Relaxed structures from a DFT study of these cases:
- MoCl5 adsorbed on a full inhibitor layer of 1-octanethiol (bound by OctSH → C8H17S* + ½ H2; 5.6 per nm²) on bare TiN(100)
- the reaction MoCl5 → MoCl4* + Cl* at a full inhibitor layer of 1-octanethiol (bound by OctSH → C8H17S* + ½ H2; 5.6 per nm²) on bare TiN(100)
- the reaction [C8H17S]* + MoCl5 → Cl* + [C8H17S]MoCl4 at a full inhibitor layer of 1-octanethiol (bound by OctSH → C8H17S* + ½ H2; 5.6 per nm²) on bare TiN(100)
- MoCl5 adsorbed on a full inhibitor layer of 1-octanethiol (bound by OctSH → C8H17S* + ½ H2; 5.6 per nm²), less one molecule per cell, on bare TiN(100)
- the reaction [C8H17S]* + MoCl5 → Cl* + [C8H17S]MoCl4 at a full inhibitor layer of 1-octanethiol (bound by OctSH → C8H17S* + ½ H2; 5.6 per nm²), less one molecule per cell, on bare TiN(100)
- the reaction MoCl5 → MoCl4* + Cl* at a full inhibitor layer of 1-octanethiol (bound by OctSH → C8H17S* + ½ H2; 5.6 per nm²), less one molecule per cell, on bare TiN(100)

They can include metastable forms and reference structures, such as a clean host or a free molecule. Learned potentials proposed many of the starting structures, and made any amorphous part.

A slab (C72H153N80S9Ti80), relaxed in r2SCAN+rVV10 with the first 80 atoms held:
394
Lattice="13.3585 0 0 0 13.3585 0 0 0 32.5" pbc="T T F"
N 0 0 6
N 6.679 0 6
Ti 4.676 0.668 6
Ti 11.355 0.668 6
N 2.672 1.336 6
N 9.351 1.336 6
Ti 0.668 2.004 6
Ti 7.347 2.004 6
N 5.343 2.672 6
N 12.023 2.672 6
Ti 3.34 3.34 6
Ti 10.019 3.34 6
N 1.336 4.008 6
N 8.015 4.008 6
Ti 6.011 4.676 6
Ti 12.691 4.676 6
N 4.008 5.343 6
N 10.687 5.343 6
Ti 2.004 6.011 6
Ti 8.683 6.011 6
N 0 6.679 6
N 6.679 6.679 6
Ti 4.676 7.347 6
Ti 11.355 7.347 6
N 2.672 8.015 6
N 9.351 8.015 6
Ti 0.668 8.683 6
Ti 7.347 8.683 6
N 5.343 9.351 6
N 12.023 9.351 6
Ti 3.34 10.019 6
Ti 10.019 10.019 6
N 1.336 10.687 6
N 8.015 10.687 6
Ti 6.011 11.355 6
Ti 12.691 11.355 6
N 4.008 12.023 6
N 10.687 12.023 6
Ti 2.004 12.691 6
Ti 8.683 12.691 6
Ti 0 0 8.112
Ti 6.679 0 8.112
N 4.676 0.668 8.112
N 11.355 0.668 8.112
Ti 2.672 1.336 8.112
Ti 9.351 1.336 8.112
N 0.668 2.004 8.112
N 7.347 2.004 8.112
Ti 5.343 2.672 8.112
Ti 12.023 2.672 8.112
N 3.34 3.34 8.112
N 10.019 3.34 8.112
Ti 1.336 4.008 8.112
Ti 8.015 4.008 8.112
N 6.011 4.676 8.112
N 12.691 4.676 8.112
Ti 4.008 5.343 8.112
Ti 10.687 5.343 8.112
N 2.004 6.011 8.112
N 8.683 6.011 8.112
Ti 0 6.679 8.112
Ti 6.679 6.679 8.112
N 4.676 7.347 8.112
N 11.355 7.347 8.112
Ti 2.672 8.015 8.112
Ti 9.351 8.015 8.112
N 0.668 8.683 8.112
N 7.347 8.683 8.112
Ti 5.343 9.351 8.112
Ti 12.023 9.351 8.112
N 3.34 10.019 8.112
N 10.019 10.019 8.112
Ti 1.336 10.687 8.112
Ti 8.015 10.687 8.112
N 6.011 11.355 8.112
N 12.691 11.355 8.112
Ti 4.008 12.023 8.112
Ti 10.687 12.023 8.112
N 2.004 12.691 8.112
N 8.683 12.691 8.112
N 6.677 0.002 10.24
Ti 4.651 0.655 10.23
Ti 11.361 0.68 10.232
Ti 0.662 1.993 10.241
Ti 7.371 2.015 10.235
N 5.344 2.668 10.236
Ti 10.005 3.332 10.231
Ti 3.329 3.355 10.21
Ti 6 4.689 10.215
Ti 12.703 4.68 10.229
Ti 1.986 6.011 10.234
Ti 8.696 6.004 10.238
Ti 11.342 7.339 10.236
Ti 4.682 7.362 10.223
Ti 0.683 8.692 10.227
Ti 7.337 8.67 10.235
Ti 3.328 10.026 10.243
Ti 10.035 10.02 10.225
Ti 6.019 11.34 10.211
Ti 12.679 11.351 10.238
Ti 2.021 12.699 10.228
Ti 8.689 12.674 10.22
N 2.668 1.346 10.272
N 9.352 1.326 10.266
N 12.018 2.68 10.273
N 1.333 4.001 10.267
N 8.007 4.012 10.264
N 10.69 5.332 10.27
N 3.996 5.359 10.26
N 6.684 6.672 10.267
N 13.352 6.689 10.27
N 2.676 8.012 10.269
N 9.345 8.018 10.27
N 12.029 9.341 10.267
N 5.337 9.357 10.27
N 1.332 10.7 10.273
N 8.022 10.67 10.259
N 4.015 12.017 10.271
N 10.687 12.031 10.268
N 0.005 13.35 10.27
Ti 6.679 0.003 12.226
Ti 5.345 2.67 12.22
N 3.392 3.379 12.24
N 5.934 4.653 12.24
N 6.073 11.371 12.24
N 11.416 0.696 12.27
N 0.608 1.973 12.304
N 9.945 3.298 12.287
N 12.751 4.705 12.26
N 1.941 5.982 12.298
N 8.735 6.037 12.298
N 11.29 7.31 12.292
N 4.732 7.377 12.253
N 7.282 8.645 12.284
N 0.73 8.717 12.258
N 3.285 9.994 12.313
N 10.081 10.048 12.261
N 12.626 11.321 12.29
N 8.623 12.642 12.266
N 2.077 12.728 12.267
N 4.681 0.673 12.401
Ti 9.344 1.321 12.374
Ti 2.676 1.362 12.38
N 7.34 1.998 12.421
Ti 12.018 2.695 12.372
Ti 1.357 3.981 12.378
Ti 8.003 4.005 12.375
Ti 10.696 5.325 12.375
Ti 3.984 5.386 12.359
Ti 6.691 6.639 12.36
Ti 13.353 6.702 12.371
Ti 2.691 8.002 12.382
Ti 9.343 8.034 12.372
Ti 12.039 9.336 12.372
Ti 5.334 9.389 12.372
Ti 1.335 10.718 12.375
Ti 8.036 10.651 12.362
Ti 4.031 12.018 12.394
Ti 10.672 12.056 12.365
Ti 0.016 13.342 12.378
S 10.162 0.196 14.506
S 2.261 2.81 14.525
S 11.575 4.167 14.519
S 7.458 5.235 14.522
S 3.583 6.842 14.526
S 12.911 8.168 14.514
S 8.874 9.47 14.506
S 4.923 10.927 14.548
S 0.861 12.176 14.518
H 5.284 4.199 14.703
H 6.878 8.196 14.935
H 8.159 12.303 15.033
H 12.255 10.903 15.129
H 0.314 1.536 15.171
H 6.842 2.327 15.217
H 9.631 2.895 15.157
H 1.616 5.6 15.184
H 10.971 6.884 15.154
H 2.929 9.759 15.245
C 6.127 4.356 15.39
C 7.57 8.776 15.558
C 8.828 12.968 15.594
C 0.997 2.214 15.693
C 10.308 3.577 15.683
C 2.318 6.263 15.702
C 11.64 7.578 15.675
C 12.928 11.587 15.659
C 3.664 10.392 15.754
H 8.248 0.48 15.913
C 6.574 3.04 16.009
H 0.417 3.088 15.999
H 9.718 4.445 15.988
H 1.756 7.144 16.021
H 11.043 8.446 15.966
H 6.997 9.609 15.969
H 12.338 12.46 15.951
H 3.142 11.292 16.09
H 5.755 5.029 16.166
H 8.745 7.103 16.188
H 4.586 2.261 16.332
H 10.003 11.386 16.42
H 11.499 2.015 16.543
H 3.458 4.651 16.541
H 0.721 10.01 16.547
H 2.179 0.642 16.552
H 7.486 3.205 16.592
H 12.817 6.02 16.562
H 4.753 8.729 16.558
C 8.15 7.896 16.65
C 9.42 12.236 16.789
H 6.092 0.381 16.934
C 1.634 1.531 16.893
C 5.494 2.457 16.915
C 10.936 2.89 16.884
C 2.959 5.561 16.889
H 6.244 6.929 16.869
C 12.274 6.913 16.887
C 4.296 9.654 16.925
C 0.19 10.911 16.872
H 7.628 11.136 17.226
H 2.376 2.205 17.337
H 3.736 6.211 17.31
H 13.016 7.594 17.322
H 8.832 8.483 17.274
H 5.107 10.266 17.342
H 0.943 11.58 17.305
H 10.123 12.901 17.306
H 9.191 1.765 17.44
H 11.658 3.57 17.354
H 13.231 0.456 17.528
H 10.52 5.838 17.53
C 7.063 7.271 17.514
H 11.787 9.855 17.53
H 1.203 4.516 17.581
H 2.491 8.703 17.628
C 5.928 1.196 17.65
H 5.222 3.218 17.659
H 7.927 5.314 17.681
C 8.366 11.741 17.767
C 9.897 2.458 17.912
C 12.525 10.553 17.943
C 0.613 1.142 17.958
C 1.958 5.205 17.982
C 11.253 6.534 17.954
C 3.297 9.33 18.031
H 6.894 1.382 18.138
H 3.982 0.471 18.207
H 9.305 3.328 18.225
H 10.684 7.425 18.249
H 6.627 8.033 18.17
H 11.962 11.451 18.227
H 7.813 12.59 18.178
H 0.054 2.035 18.264
H 1.412 6.106 18.289
C 7.564 6.105 18.353
H 2.817 10.256 18.374
H 9.567 10.108 18.471
C 4.915 0.762 18.701
H 5.6 5.297 18.696
H 11.124 0.943 18.815
H 3.202 3.702 18.889
H 12.481 5.036 18.892
H 8.43 6.42 18.945
H 4.405 7.692 18.883
H 0.36 9.04 18.905
C 8.96 10.915 18.899
H 1.786 12.952 18.88
H 5.568 12.086 19.015
C 10.506 1.79 19.136
C 1.254 0.505 19.183
C 2.625 4.582 19.201
C 11.888 5.91 19.189
C 3.943 8.628 19.219
H 7.1 9.891 19.198
C 13.165 9.944 19.185
H 4.666 1.63 19.329
C 6.495 5.55 19.28
H 7.151 3.501 19.398
H 9.655 11.532 19.483
H 8.758 0.638 19.614
H 2.024 1.18 19.578
H 11.192 2.489 19.632
H 3.355 5.293 19.609
H 12.603 6.62 19.628
H 4.765 9.251 19.595
H 0.558 10.64 19.58
C 5.383 12.99 19.608
H 10.165 4.781 19.8
C 7.903 10.316 19.815
H 0.918 3.468 19.9
H 11.414 8.909 19.892
H 12.864 12.836 19.914
H 6.184 6.34 19.975
H 2.174 7.674 19.986
C 9.464 1.3 20.132
C 6.93 4.331 20.081
H 8.884 8.435 20.14
H 6.349 13.26 20.056
C 10.875 5.49 20.246
C 0.269 0.169 20.295
C 1.65 4.183 20.301
C 12.168 9.603 20.285
H 3.451 12.332 20.25
C 2.976 8.327 20.357
H 7.432 11.109 20.406
H 8.871 2.151 20.49
H 4.946 3.677 20.536
H 10.28 6.362 20.548
H 13.086 1.079 20.585
H 7.867 4.551 20.608
H 1.072 5.063 20.608
H 11.616 10.509 20.571
C 8.429 9.233 20.744
H 2.485 9.256 20.677
C 4.378 12.685 20.71
H 10.658 13.071 20.95
H 6.495 8.35 20.983
C 5.867 3.9 21.081
H 4.122 0.262 21.223
H 2.895 2.683 21.221
H 12.12 4.001 21.174
H 4.195 6.78 21.233
H 0.022 8.098 21.233
H 1.436 11.987 21.249
C 10.059 0.555 21.318
H 6.488 1.833 21.297
H 5.097 10.711 21.252
H 9.235 9.634 21.371
C 2.331 3.577 21.521
C 11.506 4.859 21.479
C 12.816 8.994 21.521
C 0.931 12.922 21.526
C 3.643 7.671 21.56
C 7.337 8.637 21.622
H 5.632 4.749 21.735
C 4.858 11.664 21.73
H 8.264 12.814 21.735
H 8.137 6.631 21.758
H 1.723 0.236 21.878
H 10.762 1.209 21.85
C 6.263 2.699 21.925
H 3.075 4.284 21.908
H 12.201 5.574 21.94
H 0.2 9.695 21.925
H 9.793 3.694 22.041
H 4.393 8.354 21.977
H 1.923 6.578 22.244
H 11.082 7.926 22.201
H 5.761 12.011 22.242
C 9.01 0.035 22.293
H 0.617 2.506 22.252
H 6.953 9.411 22.297
H 12.529 11.975 22.316
C 7.793 7.427 22.424
H 7.155 2.917 22.519
C 10.486 4.401 22.513
H 4.096 11.473 22.49
H 5.465 2.413 22.615
C 1.367 3.207 22.639
C 11.819 8.627 22.612
H 8.471 0.882 22.73
C 2.663 7.276 22.656
C 13.325 12.641 22.669
H 9.879 5.258 22.827
H 0.812 4.101 22.947
H 11.256 9.522 22.902
H 12.827 0.216 22.96
H 6.985 7.02 23.036
H 2.097 8.161 22.97
H 10.099 11.651 22.978
H 8.622 7.683 23.089
H 11.718 2.877 23.446
C 9.602 12.53 23.398
H 2.623 1.698 23.56
H 3.911 5.757 23.573
H 13.035 7.115 23.584
H 1.151 11.089 23.613
C 11.126 3.75 23.733
C 2.069 2.597 23.843
C 12.477 8.019 23.843
C 3.347 6.648 23.862
C 0.655 12.026 23.88
H 10.35 13.084 23.972
H 8.836 12.181 24.092
H 11.797 4.447 24.242
H 2.787 3.301 24.274
H 4.053 7.347 24.318
H 13.183 8.719 24.297
H 1.418 12.699 24.278
H 10.375 3.421 24.454
H 1.362 2.32 24.627
H 2.627 6.353 24.628
H 11.74 7.75 24.602
H 13.304 11.811 24.682

A slab (C72Cl5H153MoN80S9Ti80, net moment 2.1 μB), relaxed in r2SCAN+rVV10 with the first 80 atoms held:
400
Lattice="13.3585 0 0 0 13.3585 0 0 0 35" pbc="T T F"
N 0 0 6
N 6.679 0 6
Ti 4.676 0.668 6
Ti 11.355 0.668 6
N 2.672 1.336 6
N 9.351 1.336 6
Ti 0.668 2.004 6
Ti 7.347 2.004 6
N 5.343 2.672 6
N 12.023 2.672 6
Ti 3.34 3.34 6
Ti 10.019 3.34 6
N 1.336 4.008 6
N 8.015 4.008 6
Ti 6.011 4.676 6
Ti 12.691 4.676 6
N 4.008 5.343 6
N 10.687 5.343 6
Ti 2.004 6.011 6
Ti 8.683 6.011 6
N 0 6.679 6
N 6.679 6.679 6
Ti 4.676 7.347 6
Ti 11.355 7.347 6
N 2.672 8.015 6
N 9.351 8.015 6
Ti 0.668 8.683 6
Ti 7.347 8.683 6
N 5.343 9.351 6
N 12.023 9.351 6
Ti 3.34 10.019 6
Ti 10.019 10.019 6
N 1.336 10.687 6
N 8.015 10.687 6
Ti 6.011 11.355 6
Ti 12.691 11.355 6
N 4.008 12.023 6
N 10.687 12.023 6
Ti 2.004 12.691 6
Ti 8.683 12.691 6
Ti 0 0 8.112
Ti 6.679 0 8.112
N 4.676 0.668 8.112
N 11.355 0.668 8.112
Ti 2.672 1.336 8.112
Ti 9.351 1.336 8.112
N 0.668 2.004 8.112
N 7.347 2.004 8.112
Ti 5.343 2.672 8.112
Ti 12.023 2.672 8.112
N 3.34 3.34 8.112
N 10.019 3.34 8.112
Ti 1.336 4.008 8.112
Ti 8.015 4.008 8.112
N 6.011 4.676 8.112
N 12.691 4.676 8.112
Ti 4.008 5.343 8.112
Ti 10.687 5.343 8.112
N 2.004 6.011 8.112
N 8.683 6.011 8.112
Ti 0 6.679 8.112
Ti 6.679 6.679 8.112
N 4.676 7.347 8.112
N 11.355 7.347 8.112
Ti 2.672 8.015 8.112
Ti 9.351 8.015 8.112
N 0.668 8.683 8.112
N 7.347 8.683 8.112
Ti 5.343 9.351 8.112
Ti 12.023 9.351 8.112
N 3.34 10.019 8.112
N 10.019 10.019 8.112
Ti 1.336 10.687 8.112
Ti 8.015 10.687 8.112
N 6.011 11.355 8.112
N 12.691 11.355 8.112
Ti 4.008 12.023 8.112
Ti 10.687 12.023 8.112
N 2.004 12.691 8.112
N 8.683 12.691 8.112
Ti 4.687 0.69 10.213
Ti 11.347 0.668 10.23
N 2.667 1.353 10.24
Ti 7.353 1.98 10.221
Ti 10.03 3.318 10.217
Ti 3.354 3.363 10.225
N 8.012 3.997 10.239
Ti 5.986 4.671 10.22
Ti 12.692 4.698 10.23
N 10.688 5.333 10.248
Ti 8.692 6.007 10.207
Ti 4.685 7.334 10.232
Ti 11.347 7.338 10.236
Ti 0.682 8.699 10.229
Ti 7.327 8.688 10.227
Ti 3.333 10.04 10.234
Ti 10.003 10.001 10.228
Ti 6.021 11.338 10.228
Ti 12.677 11.349 10.231
Ti 2.011 12.694 10.209
Ti 8.663 12.688 10.229
N 13.354 0.002 10.266
N 9.347 1.323 10.252
Ti 0.646 2.024 10.255
N 5.351 2.677 10.258
N 12.022 2.678 10.271
N 1.336 4.017 10.261
N 3.999 5.35 10.257
Ti 2.002 6.015 10.272
N 0.002 6.694 10.289
N 6.683 6.673 10.262
N 2.682 8.024 10.278
N 9.338 8.008 10.276
N 5.328 9.35 10.275
N 12.018 9.34 10.266
N 1.328 10.705 10.267
N 8.013 10.679 10.259
N 4.017 12.038 10.252
N 10.674 12.016 10.262
N 6.669 13.349 10.272
N 4.655 0.736 12.243
Ti 2.678 1.37 12.229
Ti 8.019 3.986 12.227
N 8.717 5.951 12.23
N 11.38 0.664 12.312
N 7.374 1.979 12.314
Ti 11.986 2.684 12.324
N 3.35 3.337 12.319
N 9.974 3.309 12.259
Ti 1.321 4.007 12.348
N 6.025 4.667 12.294
N 12.725 4.703 12.278
N 4.723 7.298 12.256
N 11.283 7.303 12.284
Ti 9.307 7.98 12.339
N 0.737 8.73 12.259
N 7.304 8.704 12.291
N 10.038 9.987 12.289
N 3.299 10.14 12.256
N 6.041 11.306 12.276
N 12.61 11.309 12.272
Ti 10.659 12.013 12.285
N 2.065 12.739 12.252
N 8.645 12.686 12.286
Ti 6.647 13.342 12.338
Ti 0.007 0.011 12.373
N 0.652 1.991 12.371
Ti 4.005 5.322 12.367
Ti 10.702 5.329 12.429
N 1.996 6.045 12.399
Ti 6.691 6.663 12.422
Ti 13.346 6.725 12.398
Ti 2.683 8.036 12.392
Ti 5.318 9.349 12.389
Ti 12.025 9.334 12.391
Ti 1.315 10.762 12.37
Ti 4.02 12.046 12.394
Ti 9.337 1.313 12.475
Ti 5.362 2.664 12.473
Ti 8.017 10.671 12.477
S 12.871 8.337 14.52
S 3.996 8.547 14.45
S 0.771 12.259 14.495
S 11.377 4.627 14.633
S 7.797 6.654 14.569
S 5.159 12.294 14.559
S 10.026 0.987 14.728
Cl 5.714 2.541 14.734
S 8.911 10.499 14.704
Cl 4.125 5.318 14.816
H 13.208 1.748 14.968
S 1.476 3.479 14.969
H 3.093 10.678 15.143
H 12.118 11.057 15.112
H 10.84 7.281 15.301
H 9.236 3.851 15.444
H 3.834 0.771 15.457
C 3.2 9.696 15.605
C 12.763 11.787 15.613
H 7.891 0.421 15.703
H 5.789 7.298 15.687
C 11.555 7.986 15.735
C 0.269 2.357 15.774
H 7.023 8.542 15.766
H 2.2 9.292 15.773
H 12.167 12.688 15.789
C 4.193 13.169 15.839
C 10.045 4.454 15.869
C 6.846 7.474 15.879
H 11.026 8.929 15.902
H 9.637 5.451 16.043
H 6.859 10.433 15.965
H 3.316 12.544 16.037
C 8.768 0.975 16.05
H 8.437 2 16.242
H 12.844 3.003 16.156
C 7.864 10.807 16.167
H 7.766 11.882 16.312
H 1.294 0.586 16.457
Mo 2.513 4.739 16.596
H 0.504 10.296 16.688
H 12.624 6.476 16.826
H 4.843 10.439 16.77
H 5.742 0.81 16.931
C 0.898 1.514 16.877
C 3.998 9.755 16.906
C 13.341 11.233 16.906
H 10.88 2.817 16.969
Cl 2.254 6.961 16.982
C 12.174 7.456 17.019
H 9.726 12.693 17.038
C 5.018 0.007 17.104
H 7.244 4.827 17.117
H 5.654 5.525 17.104
H 4.424 8.768 17.115
H 8.758 9.103 17.113
C 10.583 3.853 17.158
C 9.395 0.348 17.289
H 1.748 2.049 17.297
C 7.196 6.98 17.272
H 13.003 8.11 17.31
H 0.743 11.931 17.272
H 5.597 12.457 17.306
H 8.279 7.003 17.438
C 8.488 10.129 17.379
H 10.305 0.901 17.545
H 11.493 4.388 17.454
C 6.631 5.604 17.582
H 9.43 10.628 17.628
H 12.549 0.483 17.736
Cl 4.085 3.523 17.657
H 11.585 10.262 17.702
H 10.362 6.702 17.918
H 2.675 11.139 17.904
C 13.279 1.249 18.017
H 8.67 3.358 18.037
H 6.764 7.698 17.973
C 12.327 11.002 18.02
H 3.453 1.128 18.061
C 3.163 10.181 18.108
H 12.713 2.164 18.209
C 11.199 7.357 18.186
H 11.773 11.928 18.22
C 4.16 0.338 18.319
C 9.584 3.899 18.308
Cl 0.967 4.372 18.321
H 2.355 9.456 18.258
H 6.617 9.651 18.321
H 7.559 13.125 18.256
H 10.761 8.341 18.39
C 8.476 0.309 18.503
H 9.275 4.935 18.483
C 7.574 10.104 18.598
H 3.554 12.829 18.592
H 8.157 1.326 18.759
H 7.334 11.125 18.912
C 6.459 5.358 19.08
H 4.387 5.936 19.066
H 0.138 9.567 19.117
H 5.654 1.595 19.219
H 12.29 5.829 19.221
H 4.808 11.005 19.226
H 1.141 13.258 19.192
C 0.63 0.863 19.307
H 6.309 4.287 19.266
C 13.013 10.535 19.3
H 10.476 2.285 19.412
C 11.885 6.822 19.437
H 8.452 8.327 19.436
C 3.993 10.287 19.38
H 9.478 12.013 19.447
C 4.986 0.775 19.518
H 1.415 1.602 19.5
H 0.466 11.23 19.541
C 10.155 3.318 19.594
H 7.377 5.632 19.617
H 5.466 7.209 19.58
H 4.475 9.32 19.568
C 5.282 6.131 19.667
H 12.76 7.446 19.661
C 9.144 13.022 19.713
C 8.184 9.338 19.766
H 5.642 13.311 19.826
H 11.066 3.867 19.865
H 10.055 0.221 19.963
H 9.127 9.816 20.058
H 12.224 0.125 20.296
H 11.27 9.731 20.271
H 3.52 2.073 20.398
H 10.102 6.15 20.439
H 2.633 11.613 20.39
C 13.049 0.819 20.502
H 8.262 2.807 20.492
C 12.093 10.417 20.505
H 12.592 1.808 20.63
C 3.195 10.696 20.611
C 4.148 1.226 20.704
C 10.995 6.746 20.668
H 6.31 8.806 20.672
H 11.629 11.39 20.71
H 7.335 12.397 20.696
C 9.183 3.339 20.767
H 2.444 9.928 20.833
H 10.627 7.745 20.929
C 8.249 12.949 20.943
H 3.458 0.424 20.995
H 8.874 4.372 20.974
H 2.916 6.407 21.022
C 7.268 9.243 20.976
C 4.972 5.799 21.119
H 7.92 0.6 21.217
H 4.753 4.726 21.205
H 7.032 10.249 21.339
H 5.681 2.434 21.604
H 12.072 5.134 21.602
H 4.007 7.669 21.559
H 13.257 8.943 21.554
H 4.825 11.693 21.598
H 5.858 5.981 21.743
C 3.789 6.597 21.657
H 0.814 12.768 21.666
C 0.378 0.408 21.795
H 10.085 1.696 21.822
H 8.045 7.393 21.753
C 12.813 9.928 21.755
C 4.066 10.935 21.838
C 4.988 1.636 21.905
C 11.716 6.139 21.866
H 9.241 11.274 21.862
H 1.22 1.084 21.992
C 9.765 2.724 22.031
H 0.296 10.596 21.976
H 12.621 6.724 22.078
C 7.842 8.411 22.114
H 4.621 10.02 22.08
C 8.912 12.283 22.14
H 5.618 0.793 22.22
H 10.677 3.267 22.311
H 8.815 8.82 22.416
H 9.825 12.832 22.406
H 3.474 2.901 22.749
H 11.039 9.219 22.734
H 2.71 12.286 22.81
H 11.946 13.107 22.774
H 7.891 2.172 22.924
H 9.943 5.505 22.898
C 12.802 0.397 22.997
H 5.934 7.999 23.006
C 11.911 9.837 22.978
H 12.39 1.402 23.142
C 4.156 2.113 23.088
C 10.861 6.06 23.123
C 3.453 6.272 23.106
C 3.28 11.386 23.062
H 7.084 11.668 23.085
C 8.798 2.719 23.207
H 3.186 5.218 23.217
H 11.518 10.832 23.213
C 6.923 8.345 23.327
H 2.538 10.618 23.315
H 3.52 1.29 23.434
H 8.472 3.746 23.416
H 10.539 7.068 23.406
C 8.004 12.196 23.36
H 2.613 6.869 23.469
H 6.776 9.356 23.722
H 7.694 13.205 23.655
H 4.307 6.462 23.763
H 5.617 3.48 23.919
H 11.913 4.395 24.033
H 13.003 8.26 23.984
H 4.883 12.462 24.046
H 7.583 6.411 24.054
C 5.009 2.629 24.238
C 12.621 9.262 24.195
H 0.508 12.267 24.158
H 9.744 1.085 24.272
C 11.586 5.406 24.291
H 8.966 10.478 24.267
C 4.164 11.668 24.268
C 0.121 13.282 24.275
C 7.454 7.433 24.424
H 0.965 0.569 24.533
C 9.4 2.105 24.463
H 0.114 9.883 24.483
C 8.666 11.494 24.538
H 5.691 1.853 24.598
H 12.478 5.974 24.566
H 4.733 10.78 24.556
H 10.263 2.682 24.806
H 8.429 7.775 24.782
H 9.566 12.026 24.857
H 4.398 2.954 25.083
H 11.954 9.19 25.057
H 3.577 11.984 25.132
H 12.789 13.281 25.121
H 10.949 5.337 25.175
H 8.678 2.066 25.281
H 6.778 7.395 25.281
H 7.995 11.427 25.397
